Calculated properties

- CH3C(O)CHC(CH2)O* → CH3C(O)CHCCH2* + O* on Si-terminated IrSi(011) (b < a < c) with 15.3 Si nm⁻² preadsorbed, lateral cell area: 1.57 nm²: optB88-vdW//rev-vdW-DF2 (remark: not checked against measurements; the surface itself rearranges; an adsorbed state may be short-lived; the layer is metastable) reaction energy for separately adsorbed reactants and products -1.15 eV
- homogeneous gas reaction SiH3N(CH3)2 + SiHCl → CH3N(CH3)SiH2SiH2Cl (bond insertion): ωB97M-V//ωB97X-D3(BJ) Δ_rH(298 K) -174.0 kJ mol⁻¹, reaction Gibbs energy Δ_rG at 100 °C and 1 bar -112.3 kJ mol⁻¹, reaction Gibbs energy Δ_rG at 200 °C and 1 bar -94.9 kJ mol⁻¹, reaction Gibbs energy Δ_rG at 300 °C and 1 bar -77.6 kJ mol⁻¹, reaction Gibbs energy Δ_rG at 400 °C and 1 bar -60.3 kJ mol⁻¹
- β-Si3N4(0001) with surface group densities of 6.0 nm⁻² for NH2 and 6.0 nm⁻² for NH, etch step (*N)GeF3 + HF(g) → *NH + GeF4(g) (HF breaking the last Ge-N back bond; once the site has reacted with 2 HF; Ge in place of the reacting Si atom; the site also has a dative bond to *NH; the site also has a dative bond to *NH2), 1.50 nm² slab model: HSE06-D3(BJ)//r²SCAN+rVV10 with a ωB97M-V cluster correction (remark: not checked against measurements; the reference surface relaxed to a lower form) reactant adsorption energy (negative if bound) -0.58 eV
- α-cristobalite SiO2(101) surface with 4.9 single silanol groups/nm², reaction Sn-O-H* + SiCl4 → Sn-O-SiCl3* + HCl (next cycle's ligand exchange; following O-H* + SnCl4 → O-SnCl3* + HCl and then O-SnCl3* + H2O → O-SnCl2(OH)* + HCl and then O-SnCl2(OH)* + H2O → O-SnCl(OH)2* + HCl and then O-SnCl(OH)2* + H2O → O-Sn(OH)3* + HCl; the grafted Sn is bonded to one O and one OH of the surface), lateral cell size 1.63 nm²: HSE06-D3(BJ)//r²SCAN+rVV10 (remark: the starting surface has a lower form) slab LUMO energy relative to vacuum after the reaction step (any gaseous product removed) -2.97 eV
- near-interfacial germanium vacancy in a SiO2/Si0.5Ge0.5 heterostructure ((001) orientation, Si0.5Ge0.5 strained to match Si), 9.1 Å from interface 2 on the Si0.5Ge0.5 side, at a site with 2 Ge and 2 Si nearest neighbours: HISS (remark: one site in one model; shallow levels aren't counted; a nearby site is lower; a lower state of another sort isn't counted) most stable defect charge state with the Fermi energy at the valence-band maximum of Si0.5Ge0.5 0.00 e, q(E_F = E_CBM), Si0.5Ge0.5 -2 e
- reaction Pt(CH3)2(CO)2* → Pt(CH3)(CO)2* + CH3* on Si-terminated PtSi(011) (axes b < a < c) precovered with 2.5 H per nm², lateral cell area: 1.58 nm²: RPBE//rev-vdW-DF2 (remark: it may split as it lands) activation energy (E_a) relative to the adsorbed reactant state 0.37 eV
- diffusion of the pair of substitutional P and a vacancy on Cu sites along the Σ5 (310)[001] symmetric tilt grain boundary in θ-CuAl2: r2SCAN (remark: not checked against measurements; a lower path may exist) migration activation energy E_a,m parallel to [001] 1.28 eV
- the reaction SiH2SiH2* → 2 SiH2* on Ni-terminated δ-Ni2Si(100) (axes b < a < c) precovered with 2.9 PF3 per nm², 1.05 nm² cell: harmonic transition-state theory on RPBE//rev-vdW-DF2 (remark: the layer rearranges into a higher form than its reference, and a lower one may exist; an earlier saddle may be higher) 200 °C forward rate constant, log10(k/s⁻¹) 1.4, 300 °C forward rate constant, log10(k/s⁻¹) 3.5, 400 °C forward rate constant, log10(k/s⁻¹) 4.9, log10 of the reverse rate constant in s⁻¹ at 300 °C, per site at unit coverages 4.9
- atomic F adsorbed on Ru/Si-terminated CsCl-type RuSi(110) precovered with 15.4 F per nm², lateral cell area: 0.97 nm²: optB88-vdW//rev-vdW-DF2 (remark: the same calculation in rev-vdW-DF2 missed its lab check on clean surfaces; the surface itself rearranges; the layer rearranges into a lower form than its reference; an adsorbed state may be short-lived; the layer has a lower arrangement that the search missed; the search may have missed a lower arrangement of the layer; may include a further rebuilding of the surface; the layer is metastable) surface binding energy of the adsorbate, E_b (negative if bound) -3.98 eV
- gallium zinc oxide (amorphous, 2 Ga per 1 Zn), O atom (bonded to 2 Ga and 2 Zn; 2.84 Å from the defect) at interstitial H (charge -1; as a hydroxyl; nearest metals Zn at 2.3 Å, Ga at 2.4 Å, Ga at 2.5 Å, Ga at 2.7 Å and Ga at 2.8 Å): r2SCAN (remark: such values missed their lab check; a learned potential made the glass; metals trap two of the electrons; includes a lasting rearrangement of the glass) ¹⁷O quadrupole coupling C_Q (eQV_zz/h) 2.43 MHz, asymmetry η_Q of the quadrupole coupling tensor 0.26
- amorphous In-Ga oxide (In:Ga = 1:1), O atom (bonded to 2 In and 2 Ga; 3.99 Å from the defect) at an O vacancy (charge +2; the missing O was bonded to 4 In; nearest metals In at 2.1 Å, In at 2.2 Å, In at 2.2 Å, In at 2.2 Å and Ga at 3.4 Å): HSE06 on r²SCAN geometries (remark: such values missed their lab check; a learned potential made the glass) ¹⁷O quadrupole coupling C_Q (eQV_zz/h) -3.60 MHz
- amorphous In-Ga-Zn-O (In:Ga:Zn = 2:1:3), O atom (neighbours Ga at 1.85 Å (which has 4 O), In at 2.03 Å (4 O), In at 2.18 Å (5 O); 2.21 Å from the defect) at an O vacancy (charge +2; the missing O was bonded to 3 In and 1 Ga; nearest metals In at 2.2 Å, In at 2.3 Å, In at 2.5 Å, Ga at 2.6 Å and Ga at 3.1 Å), 1 eV broadening, energies calibrated against the measured ZnO peak: r²SCAN with half a core hole (remark: such values missed their lab check; a learned potential made the glass) O K-edge onset energy (σ = 0.25 Mb) 531.19 eV, absorption-weighted mean photon energy ⟨E⟩ at the O K edge from 528 to 548 eV 538.79 eV, energy position of peak 1 of 4 in the O K-edge X-ray absorption near-edge structure 532.9 eV, energy position of oxygen K-edge XANES peak 2 of 4 534.8 eV, O K-edge absorption peak energy (3rd of 4 peaks) 537.4 eV, O K-edge XANES peak energy (peak 4 of 4) 543.6 eV
- Si–C bond-breaking reaction of SiF3-CH2SiH3 (a cluster modeling SiC or SiCO) with NH2O⁻ in water, 3 added explicit waters, c(etchant) = 1 mol/L, along the associative path: DLPNO-CCSD(T)/CBS//B3LYP-D4 plus ωB97M-V/SMD solvation (remark: this method missed its lab check; the change with temperature is unreliable) per-bond log10 TST rate (rate in s⁻¹) for 1 M etchant at T = 80 °C -8.1
- 4H-SiC [P63mc], C on Si's site next to Mg on Si's site, 4H polytype, charge 0, spin 1, on the hexagonal site of Si and the quasi-cubic site of Si, about C1 symmetry: r²SCAN on HSE06 geometries (remark: the ground state is unsure) net spin magnetization summed over all C sites 1.89 electrons, net spin magnetization summed over all Mg sites 0.05 electrons, net spin magnetization summed over all Si sites 0.06 electrons
- rutile SnO2 [P42/mnm], Ta on Sn's site next to Zn on Sn's site, charge +1, spin 1, about C1 symmetry, nucleus: Sn with 6 O at 2.02 to 2.19 Å, 4.93 Å from the atom with the most spin: r²SCAN on HSE06 geometries (remark: the isotropic part lacks core polarization) isotropic ¹¹⁹Sn hyperfine coupling constant A_iso 79.5 MHz, ¹¹⁹Sn dipolar hyperfine coupling T (A∥ = a_iso + 2T) 2.87 MHz
- sapphire (alumina), interstitial N atom, N_defect = 1e20 cm^-3, charge state +3, free-carrier scattering omitted: r²SCAN + T-matrix and Boltzmann transport (remark: this method missed its lab check on dopants that give free carriers; the defect's scattering is probably a little low) average phonon-defect relaxation rate 1/τ at 2 THz, force-constant change only 1.6 ns⁻¹, average phonon-defect relaxation rate 1/τ at 3 THz, force-constant change only 9.1 ns⁻¹, average phonon-defect relaxation rate 1/τ at 4 THz, force-constant change only 35 ns⁻¹, average phonon-defect relaxation rate 1/τ at 6 THz, force-constant change only 270 ns⁻¹, average phonon-defect relaxation rate 1/τ at 8 THz, force-constant change only 280 ns⁻¹, average phonon-defect relaxation rate 1/τ at 12 THz, force-constant change only 250 ns⁻¹
- B substituting for Si at the metastable form of the coincidence interface of Si-terminated NiSi2(111) with O-terminated α-quartz SiO2(0001), Γ = 1/0.88 atoms/nm², 7:4 interface supercell, twisted by 19.1°, SiO2 lattice strained 2.4% and 2.4%: RPBE (remark: not checked against measurements; an idealized interface, with no sites tried inside the SiO2; the partner has distorted; the clean interface may be only metastable) solute segregation energy to the energetically preferred site from a substitutional site in bulk NiSi2 (negative if bound) -1.12 eV
- bare Ge(100)-p(2×2), buckled-dimer reconstruction, reaction AlCl3 → AlCl2* + Cl* (dissociative adsorption), lateral cell area of 1.28 nm²: r²SCAN+rVV10 (remark: the saddle may be that of another motion) zero-point vibrational energy (ZPVE) correction to the barrier height, measured from the adsorbed state -0.01 eV, change in the transition-state energy on including ZPE, versus separated reactants 0.02 eV
- gaseous MgS, name: magnesium monosulfide: binary-encounter-Bethe (BEB) theory on G0W0 levels//ωB97X-D3(BJ) (remark: not checked against measurements) total ionization cross section at an incident electron energy of 8 eV 0.149 Å², total ionization cross section at an incident electron energy of 10 eV 1.80 Å², total ionization cross section at an incident electron energy of 12 eV 3.58 Å², total ionization cross section at an incident electron energy of 15 eV 5.63 Å², total ionization cross section at an incident electron energy of 20 eV 7.80 Å², total ionization cross section at an incident electron energy of 30 eV 9.81 Å²
- C on N's site near the interface of SiO2 on the polar faces of GaN, 3.9 Å into the GaN from interface 1, the Ga face, (0001), of GaN against SiO2: HSE06 (remark: one site in one model; this method missed its lab check) E_t − E_v (+1/0), GaN 0.14 eV, E_t − E_v (0/-1), GaN 0.87 eV
- the reaction Hf(NH3)I2* → Hf(NH2)(HI)I* on Hf/N-terminated HfN(100): optB88-vdW//rev-vdW-DF2 (remark: the same calculation in rev-vdW-DF2 missed its lab check; only an estimate, as no saddle converged) activation energy (E_a) relative to the adsorbed reactant state 1.54 eV
- clean (101)-oriented anatase-type TiO2 surface, C atom (bonded to H and 2 C, and to Ti of the surface) of intact adsorbed pyrrole, at a coverage of 0.86/nm²: r²SCAN+rVV10 d_C-H 1.08 Å, d_min(C–C) 1.39 Å, longest C–C bond 1.42 Å, adsorbate–surface C–Ti bond length 2.74 Å, vertical position with respect to the top non-H surface atom prior to adsorption 2.0 Å
- SiH3Br* scission to SiH2Br* + H* on Si-terminated ZrSi2 (021) (axis convention c < a < b): RPBE//rev-vdW-DF2 activation energy (E_a) relative to the adsorbed reactant state 0.24 eV, transition-state level on the energy profile, with the gas-phase reactant as zero 0.30 eV
- carbon [Fd-3m], S–vacancy pair, M_tot = 1 μ_B at q = -1, M_tot = 0 μ_B at q = -2: r2SCAN (remark: such values missed their lab check) reorganization energy in charge state -1, from the optimized geometry of charge state -2 0.17 eV, S_HR in charge state -1, from the geometry of charge state -2 1.9, ħω_eff, charge state q = -1, along the -1/-2 configuration coordinate 88 meV, reorganization energy in charge state -2, from the optimized geometry of charge state -1 0.16 eV, S_HR in charge state -2, from the geometry of charge state -1 1.9, ħω_eff, charge state q = -2, along the -1/-2 configuration coordinate 88 meV